1. RbK2FeF6 (space group Fm-3m): r2SCAN+U (remark: the magnetic order is undecided) net magnetization 0.50 μ_B/atom
2. CeRuSi (space group P4/nmm): r2SCAN meta-GGA net magnetization 0.42 μ_B/atom
3. Ta3C2N (space group R-3m): r2SCAN meta-GGA net magnetization 0.00 μ_B/atom
4. Sc4Ti2GeSi3 (space group Amm2): GGA-PBE net magnetization 0.00 μ_B/atom